Simulation summary

gaseous InHI, name: hydridoiodoindium / ωB97X-D3(BJ) / In–H distance 1.758 Å / In–I distance 2.650 Å / bond angle ∠(H–In–I) 117 degrees
the reaction CH2NH2* → CHNH2* + H* on Co/Si-terminated CoSi2(110) / rev-vdW-DF2 / TS C···H distance (bond cleavage) 1.63 Å / imaginary frequency of the transition state (magnitude, rigid slab) 790 cm-1 / transition-state net Bader charge of the adsorbate -0.88 e / ZPE correction to the forward barrier -0.16 eV
(10-10) surface of LaCl3, reaction La(acac)* + 2 Cl* → La vacancy + LaCl2(acac)(g) at a top La atom (originally bonded to 8 Cl), in-plane supercell area: 1.96 nm2 / HSE06-D3(BJ)//r2SCAN+rVV10 (remark: not checked against measurements) / E_des of the etch product 4.75 eV
gas-phase dissociative ionization e⁻ + nPrOH → C2H5⁺ + CH2OH + 2 e⁻, parent molecule: 1-propanol / B2GP-PLYP-D3(BJ)//ωB97X-D3(BJ) (remark: this method's mean absolute error is over its lab check's limit) / thermochemical threshold at 0 K 11.61 eV
gaseous SiCl(CH3)3 / ωB97X-D3(BJ) / dipole moment μ 2.32 D
La-doped HfO2/SiO2 bilayer on the Si(001) substrate, O atom (bonded to 2 Si at 1.62 to 1.82 Å and 1 La at 2.48 Å; 0.4 Å into the amorphous SiO2 from the SiO2/HfO2 interface nearest the channel's lower face) in a stack / r2SCAN ΔSCF on HSE06 geometries (remark: atoms' shifts narrowly missed their lab check; one small model of the interface) / shift in oxygen 1s binding energy from the average for atoms inside the amorphous SiO2 layer atop the channel -0.70 eV
gas-phase dissociative ionization e⁻ + ZnMeCl → ZnMe⁺ + Cl + 2 e⁻ / PBE0-D3(BJ)//ωB97X-D3(BJ) (remark: not checked against measurements) / thermochemical threshold at 0 K 11.92 eV
Na2Au [I4/mcm], r2SCAN structure / r2SCAN + Boltzmann transport with a constant mean free path (remark: not checked against measurements) / transverse orbital magnetoresistance Δρ/ρ at Bλ = 100 T nm (averaged over three axes) 2.2 % / transverse orbital magnetoresistance Δρ/ρ at Bλ = 1000 T nm (averaged over three axes) 49 % / orbital Δρ∥/ρ0 averaged over three axes at Bℓ = 100 T·nm 1.2 % / orbital Δρ∥/ρ0 averaged over three axes at Bℓ = 1000 T·nm 16 %
SiC [No. 186], 4H polytype, pure shear stress on the (11-22) plane in the [11-2-3] direction / r2SCAN / volume strain εV under 35% applied shear strain -10.6 %
reaction TiCpCl3* + H* → TiCpCl2* + HCl* on Al-terminated γ-TiAl(110) / r2SCAN+rVV10//rev-vdW-DF2 (remark: this method puts whole depositions too far uphill; the energy of spin polarization is rev-vdW-DF2's; the slab's lower magnetic state isn't used) / energy of reaction with all species adsorbed separately 0.84 eV
Cu + Br system (two neutral atoms in free space), lowest electronic state found, head-on collision, vs. center-of-mass energy / scalar-relativistic LDA (remark: not checked against measurements) / minimum approach distance at an energy of 1 eV 1.601 Å / minimum approach distance at an energy of 3 eV 1.542 Å / minimum approach distance at an energy of 10 eV 1.412 Å / minimum approach distance at an energy of 30 eV 1.230 Å / minimum approach distance at an energy of 100 eV 0.996 Å / minimum approach distance at an energy of 300 eV 0.795 Å
amorphous 4:2:3 indium-gallium-zinc oxide, O atom (neighbours In at 2.12 Å (which has 5 O), In at 2.16 Å (6 O), In at 2.25 Å (6 O), In at 2.37 Å (6 O)), undefected host, quenched structure no. 1, broadening width 1 eV, energies corrected to reproduce the experimental peak in ZnO / r2SCAN with a full core hole (remark: such values missed their lab check; a learned potential made the glass) / rising-edge energy at 0.25 Mb in the O K-edge absorption spectrum 531.47 eV / intensity-weighted mean energy of the O K-edge absorption (528–548 eV) 538.30 eV / location of the 1st of 2 maxima in the O K-edge absorption cross-section 532.9 eV / O K-edge absorption peak energy (2nd of 2 peaks) 538.9 eV
GeSi3 [No. 115], O incorporated on the Ge sublattice, atomically ordered alloy, each species in equilibrium with its pure elemental phase / HSE06 (remark: not checked against measurements) / formation energy (EF = Eg/2) -0.45 eV / thermodynamically stable charge state at EF = E_VBM + Eg/2 0.00 e / ΔEf(q = 0) with the Fermi energy at the VBM -0.45 eV / ΔEf(q = -1) with the Fermi energy at the VBM 0.33 eV
a-Si3N4 slab terminated by NH2 (4.3 nm⁻²) and NH (4.3 nm⁻²), (cyclopentadienyl)tris(dimethylamido)hafnium adsorbed on a full inhibitor layer of butanoic acid (bound by nPrCOOH + NH2* → C4H7O2* + NH3; 4.3 per nm²), 1.16 nm² periodic slab model / r2SCAN+rVV10 (remark: one patch of a glass that a learned potential made; the slab has a lower form) / min. d(H···H) between adsorbate and inhibitor 2.11 Å / z(Hf, precursor) − z(top heavy atom, undisturbed layer) 1.7 Å / net QTAIM (Bader) charge of the adsorbed species 0.03 e
bare W(110) slab, reaction C6H6 → C6H5* + H* (by C-H scission), 1.13 nm² periodic slab model / r2SCAN+rVV10 / C–H separation at the saddle point for the bond that breaks 1.67 Å / lower bound on the saddle-point imaginary frequency 1127 cm-1 / zero-point energy of the transition state less that of the separated reactants -0.28 eV
Zn/Ti co-substituted wurtzite AlN with cation-site fractions of 8.33% Zn and 8.33% Ti, (0001) film, equibiaxial strain +3%, one SQS realization, cell contents Al40Zn4Ti4N48 / r2SCAN (remark: not checked against measurements) / open-circuit longitudinal sound velocity along the c axis 9.31 km s⁻¹
amorphous 2:1:2 indium-gallium-zinc oxide, O atom (bonded to 2 In and 2 Zn; 3.73 Å from the defect) at interstitial H (charge +1; as a hydroxyl; nearest metals In at 2.5 Å, In at 2.7 Å, In at 2.8 Å, Zn at 2.8 Å and In at 2.9 Å) / r2SCAN (remark: such values missed their lab check; a learned potential made the glass; includes a lasting rearrangement of the glass) / ¹⁷O quadrupolar coupling constant C_Q -1.25 MHz / electric-field-gradient (EFG) asymmetry η 0.56
gaseous c-Si5H10, name: cyclopentasilane / r2SCAN-D4//ωB97X-D3(BJ) (remark: this method's mean absolute error is over its lab check's limit) / first vertical ionization energy 9.09 eV / electron affinity (adiabatic) 0.52 eV
amorphous SiO2 with 4.1 OH per nm², reaction [C8H11O2Si]* + Mo(CO)6 → [C8H11O2Si]Mo(CO)5* + CO at a full inhibitor layer of trimethoxy(phenyl)silane (bound by SiPh(OMe)3 + H* → SiC8H11O2* + CH4O; 2.1 per nm²), less one molecule per cell,, 1.45 nm² cell / optB88-vdW//r2SCAN+rVV10 (remark: not checked against measurements; one patch of a glass that a learned potential made; the reference layer relaxed to a lower form; the slab has a lower form) / ΔE‡ relative to the separated reactants 0.72 eV / activation energy Ea referenced to the adsorbed state 1.68 eV / ΔE_rxn (separated reactants → adsorbed products) 0.19 eV / reaction energy including product desorption, relative to the separated reactants 0.45 eV
amorphous Ta2O5 film surface with an areal OH density of 4.7/nm², reaction Ru(tmm)(CO)3 → Ru(tmm)(CO)2* + CO (Ru(tmm)(CO)3 = tricarbonyl(trimethylenemethane)ruthenium) at a full inhibitor layer of (dimethylamino)trimethylsilane (bound by SiMe3(NMe2) + H* → SiC3H9* + C2H7N; 3.9 per nm²), supercell area 1.27 nm², p_gas = 10 Pa / transition-state theory on optB88-vdW//r2SCAN+rVV10 (remark: not checked against measurements; from a constrained structure, not a true saddle; one patch of a glass that a learned potential made; the slab has a lower form; with estimated vibrations) / Arrhenius activation energy at 250 °C, relative to the adsorbed state 6.15 eV / log10 of the rate constant from the adsorbed state in s⁻¹ at 250 °C -46.5 / log10 γ (γ = reaction probability per collision) at 250 °C -58.1
F⁻-induced Y–O bond scission in the Y2O3 model cluster YF2(H2O)-OY(OH)2(H2O) in water, extra explicit waters: 3, etchant: 1 M, path: new group binds to the metal first / ωB97M-V/C-PCM//B3LYP-D4 (remark: this method missed its lab check; includes the metal's uptake of water; the metal may hold too few waters; forms with a further bridge, which can be much lower, were left out) / ΔGRC relative to isolated reactants (T = 25 °C) -133.5 kJ mol⁻¹ / Gibbs free energy of the first transition state (Y-F bond formation) relative to the separated reactants at 25 °C -110.2 kJ mol⁻¹ / relative free energy ΔG of IM1 at 25 °C (bond still intact, new ligand other than water at the metal centre, separated reactants taken as zero) -154.7 kJ mol⁻¹ / Gibbs free energy of TS2 (2 H transfers) relative to the separated reactants at 25 °C -101.3 kJ mol⁻¹ / free energy of intermediate 2, with the bond unbroken and a new non-aqua ligand on the metal centre, relative to the isolated reactants at 25 °C -108.6 kJ mol⁻¹ / TS3 free energy vs. free reactants (Y-O bond rupture, 25 °C) -93.6 kJ mol⁻¹
B-doped wurtzite Al0.67Sc0.33N with B on 8.33% of cation sites, (0001) film, equibiaxial strain -1%, one SQS realization, cell contents Al28Sc16B4N48 / LDA (remark: not checked against measurements) / open-circuit longitudinal sound velocity along the c axis 7.80 km s⁻¹
the aqueous cleavage of the In-O bond of In(OH)2(H2O)-OSn(OH)3 (a cluster model of an oxide of In, Ga, Zn or Sn, such as IGZO or ITO) by H3PO4, 3 further explicit waters, etchant at 1 mol/L, a path on which the metal first binds the new group / LC-ωPBE-D3(BJ)/SMD//B3LYP-D4 (remark: this method missed its lab check; the metal has fewer neighbors than in many solids, so may react far more easily than its film; the metal may hold too few waters; ωB97M-V's barriers on metals are below measured ones; forms with a further bridge, which can be much lower, were left out) / maximum Gibbs energy rise from the reactants or any minimum to a later transition state at 25 °C 43.9 kJ mol⁻¹ / log10 of the per-bond transition state theory rate in s⁻¹ at 25 °C in 1 M etchant 5.1
ScAl [No. 221], F interstitial migration / r2SCAN+rVV10 + harmonic transition-state theory on rescaled r2SCAN geometries and vibrations (remark: not checked against measurements) / log₁₀ D (D in m²/s) at 100 °C -21.7 / log₁₀ D (D in m²/s) at 400 °C -15.1 / log₁₀ D (D in m²/s) at 800 °C -12.1 / Arrhenius activation energy Ea of diffusion at 400 °C 1.09 eV / log10 D0 (D0 in m²/s, T = 400 °C) -6.9
bare Pt(111) slab, reaction Mo(NMe2)4 → Mo(NMe2)3* + NMe2* (Mo(NMe2)4 = tetrakis(dimethylamido)molybdenum), 1.07 nm² periodic slab model / r2SCAN+rVV10 (remark: crowded by its periodic images; its electronic state is in doubt; other bonds change too) / qB(reacting Pt, TS) from Bader charge analysis 0.19 e / qB(reacting Mo, TS) from Bader charge analysis 1.89 e / qB(reacting N, TS) from Bader charge analysis -0.97 e
t-HfO2:Fe (P42/nmc) with 12.5% Fe on the cation sublattice and 3.12% charge-compensating V_O on the O sublattice, stress-free, Hf28Fe4O62 SQS supercell, one configuration / r2SCAN (remark: the same calculation in r2SCAN+rVV10 missed its lab check; the tetragonal cell is distorted, and is tetragonal only on average) / energy relative to the polar orthorhombic Pca2_1 phase -12.5 meV per formula unit
Si2ON2 [Cmc21], interstitial Ta / DD-RSH-CAM (remark: a lower state may be missing; the carriers may be the host's own; a charge may not be stable; this method missed its lab check) / highest stable charge state 4 e
cubic Y2O3 [No. 206], Ag incorporated on the Y sublattice, lattice site of multiplicity 8 and Wyckoff letter a, bonded to 6 O, bond lengths averaging 2.28 Å / r2SCAN (remark: the spin is unsure) / unpaired electron number in the q = +2 state 0.0 / unpaired electron number in the q = +1 state 1 / unpaired electron number in the q = -1 state 1 / unpaired electron number in the q = -2 state 0.0 / Ag site-projected magnetic moment inside the PAW augmentation sphere, defect charge +1 0.26 μB / Ag site-projected magnetic moment inside the PAW augmentation sphere, defect charge -1 0.42 μB
the reaction cyclo[C(C(CH2)2)CHCHC(CH3)CHCH]* → cyclo[C(C(CH2)2)CCHC(CH3)CHCH]* + H* on Ru(10-15) / harmonic transition-state theory on RPBE//rev-vdW-DF2 / log10 of the forward rate constant in s⁻¹ at 200 °C 3.1 / log10 of the forward rate constant in s⁻¹ at 300 °C 4.7 / log10 of the forward rate constant in s⁻¹ at 400 °C 5.8 / base-10 logarithm of the per-site reverse rate constant in s⁻¹ at 300 °C and unit coverages 6.0
the gas-phase dissociative ionization e⁻ + Hf(tBu)Cl3 → Hf(tBu)Cl2⁺ (rearranged) + Cl + 2 e⁻ / r2SCAN-D4//ωB97X-D3(BJ) (remark: not checked against measurements) / thermochemical threshold at 0 K 11.89 eV
gas-phase reaction Al(CH3)2I → Al(CH2)I + CH4 / rev-vdW-DF2//PBE0-D3(BJ) (remark: not checked against measurements) / molar reaction enthalpy at 298 K 257.4 kJ mol⁻¹
gas-phase reaction Ir(CH2CHCHCH2)Cp → Ir(CH2CHCHCH2) + Cp / PBE0-D3(BJ) (remark: not checked against measurements) / molar reaction enthalpy at 298 K 522.0 kJ mol⁻¹ / ΔS_rxn (298 K, 1 bar) 221 J/(mol K)